r2SCAN predicts that Al<sub>3</sub>MnTi<sub>12</sub> (P-6m2) has a volume of 17 Å³ per atom.

r2SCAN gives Ga3ZrO6 (R-3) a volume of 12 Å³ per atom.

r2SCAN predicts that In<sub>4</sub>C (P-43m) has a volume of 23 Å³ per atom.

r2SCAN predicts that Pt<sub>6</sub>ZrSc (R-3m) has a volume of 16 Å³ per atom.

r2SCAN gives Ga<sub>2</sub>Mn<sub>3</sub> (I4/mmm) a volume of 14 Å³ per atom.

r2SCAN predicts that GaCr<sub>2</sub>Ge (P4/nmm) has a volume of 15 Å³ per atom.

r2SCAN predicts that AlCu<sub>5</sub>O<sub>4</sub> (R-3m) has a volume of 11 Å³ per atom.

r2SCAN predicts that Mn2Fe5 (P-1) has a volume of 12 Å³ per atom.